We ran HSE06 ΔSCF on r2SCAN geometries on a Ga atom (neighbours O at 1.86, 1.89 and 1.90 Å; H at 1.57 Å; nearest metal In at 3.00 Å; 1.57 Å from the defect) at an O vacancy holding one H (charge -1; as H on metal; the missing O was bonded to 2 In, 1 Ga and 1 Zn; nearest metals In at 1.7 Å, Ga at 2.0 Å, In at 2.4 Å, Zn at 2.7 Å and Zn at 3.4 Å) in a-InGaZnO4 (low density, 4.75 g/cc) (remark: not checked against measurements; a learned potential made the glass; it may ionize in a larger cell; metals trap two of the electrons, and in HSE06 such forms are almost never as stable as charge +1; without the cell's charged background, about 0.2 eV higher per unit of positive charge) and found that its E_B(Ga 2p) − ⟨E_B(Ga 2p, defect-free film)⟩ is 0.09 eV. When a Ga atom (neighbours O at 1.85, 1.86, 1.86, 2.04 and 2.15 Å; nearest metal Ga at 2.94 Å; 2.53 Å from the defect) at interstitial H (charge +1; as a hydroxyl; nearest metals Ga at 2.5 Å, In at 2.6 Å, In at 2.9 Å, Ga at 3.1 Å and Ga at 3.2 Å) in non-crystalline In-Ga oxide of metal composition In:Ga = 1:1 is calculated with HSE06 ΔSCF on r2SCAN geometries (remark: not checked against measurements; a learned potential made the glass; without the cell's charged background, about 0.2 eV higher per unit of positive charge), the E_B(Ga 2p) − ⟨E_B(Ga 2p, defect-free film)⟩ is 0.00 eV.